formula & symmetry & case & functional & remark & result \\
\hline
HfO2 & Pca21 & N on O's site next to Ti on Hf's site, charge 0, spin 1/2, on the O site with 3 Hf at a mean 2.10 Å, about C1 symmetry, nucleus: O with 3 Hf at 2.02 to 2.16 Å, 2.69 Å from the atom with the most spin & r2SCAN on HSE06 geometries & this charge is never the stable one; the electron may be partly the host's own; in a test radical the isotropic part was over 25% off the all-electron value & ¹⁷O isotropic hyperfine coupling constant -14.1 MHz; A$_{dip}$(¹⁷O) (A∥ = A$_{iso}$ + 2A_dip) -6.96 MHz \\
beta-Ga2O3 & C2/m & Li on Ga's site next to N on O's site, charge 0, spin 1/2, on the O site with 3 Ga at a mean 1.91 Å and the Ga site with 6 O at a mean 2.00 Å, about C1 symmetry, nucleus: O with 3 Ga at 1.83 to 1.94 Å, 2.83 Å from the atom with the most spin & r2SCAN on HSE06 geometries & in a test radical the isotropic part was over 25% off the all-electron value & ¹⁷O isotropic hyperfine coupling constant -7.30 MHz; A$_{dip}$(¹⁷O) (A∥ = A$_{iso}$ + 2A_dip) -3.67 MHz \\
monoclinic zirconia & P2$_1$/c, monoclinic & Nb$_\text{Zr}$ defect, charge -1, spin 1, about C1 symmetry, nucleus: O with 3 Zr at 2.13 to 2.24 Å and 1 Nb at 2.21 Å, 2.21 Å from the atom with the most spin & PBEsol on HSE06 geometries & - & ¹⁷O isotropic hyperfine coupling constant 1.01 MHz; A$_{dip}$(¹⁷O) (A∥ = A$_{iso}$ + 2A_dip) -2.40 MHz; ¹⁷O C$_Q$ -1.23 MHz; site spin magnetisation (Voronoi-cell integration) 0.060 electrons \\
ordered Hf$_{0.5}$Zr$_{0.5}$O$_2$ & Pc, monoclinic & La$_\text{Zr}$–Sc$_\text{Hf}$ complex, polar orthorhombic phase, Hf and Zr in alternate (001) planes, charge -1, spin 1/2, about C1 symmetry, nucleus: O with 2 Zr at 2.04 to 2.17 Å and 1 Hf at 2.14 Å, 4.64 Å from the atom with the most spin & HSE06 & this charge is never the stable one & ¹⁷O isotropic hyperfine coupling constant -2.36 MHz; A$_{dip}$(¹⁷O) (A∥ = A$_{iso}$ + 2A_dip) -2.80 MHz; ¹⁷O C$_Q$ 1.38 MHz; asymmetry parameter of the electric-field-gradient (EFG) tensor 0.81; site spin magnetisation (Voronoi-cell integration) 0.015 electrons; integrated p spin density inside the atomic PAW sphere 0.013 electrons \\
B4 zinc oxide & - & N$_\text{i}$ defect, charge 0, spin 1/2, about Cs symmetry, nucleus: O with 4 Zn at 1.96 to 1.97 Å, 3.21 Å from the atom with the most spin, mean of 2 alike & PBEsol on HSE06 geometries & - & ¹⁷O isotropic hyperfine coupling constant -2.66 MHz; A$_{dip}$(¹⁷O) (A∥ = A$_{iso}$ + 2A_dip) -1.13 MHz; site spin magnetisation (Voronoi-cell integration) 0.005 electrons \\
α-alumina & R$\bar{3}$c, rhombohedral & Mg$_\text{Al}$–N$_\text{O}$ complex, charge +1, spin 1/2, about C1 symmetry, nucleus: O with 4 Al at 1.84 to 2.01 Å, 2.59 Å from the atom with the most spin & HSE06 & - & ¹⁷O isotropic hyperfine coupling constant -11.8 MHz; A$_{dip}$(¹⁷O) (A∥ = A$_{iso}$ + 2A_dip) -6.91 MHz; ¹⁷O C$_Q$ 2.26 MHz; asymmetry parameter of the electric-field-gradient (EFG) tensor 0.33; site spin magnetisation (Voronoi-cell integration) 0.037 electrons; integrated s spin density inside the atomic PAW sphere 0.002 electrons \\
MgO & Fm-3m & Ga on Mg's site next to Ti on Mg's site, charge 0, spin 1/2, about C2v symmetry, nucleus: O with 5 Mg at 2.09 to 2.13 Å and 1 Ti at 2.34 Å, 2.34 Å from the atom with the most spin, mean of 2 alike & HSE06 & this charge is never the stable one & ¹⁷O isotropic hyperfine coupling constant 0.46 MHz; A$_{dip}$(¹⁷O) (A∥ = A$_{iso}$ + 2A_dip) -0.59 MHz; ¹⁷O C$_Q$ -0.79 MHz; asymmetry parameter of the electric-field-gradient (EFG) tensor 0.37; site spin magnetisation (Voronoi-cell integration) 0.006 electrons; integrated p spin density inside the atomic PAW sphere -0.001 electrons \\
α-quartz silica & P3$_2$21, trigonal & Ga$_\text{Si}$–Cu$_\text{i}$ complex, charge +1, spin 1/2, about C1 symmetry, nucleus: O with 2 Si at 1.63 to 1.66 Å and 1 Cu at 2.37 Å, 2.37 Å from the atom with the most spin & HSE06 & - & ¹⁷O isotropic hyperfine coupling constant -10.8 MHz; A$_{dip}$(¹⁷O) (A∥ = A$_{iso}$ + 2A_dip) -3.86 MHz; ¹⁷O C$_Q$ -4.89 MHz; asymmetry parameter of the electric-field-gradient (EFG) tensor 0.60; site spin magnetisation (Voronoi-cell integration) 0.018 electrons; integrated s spin density inside the atomic PAW sphere 0.001 electrons \\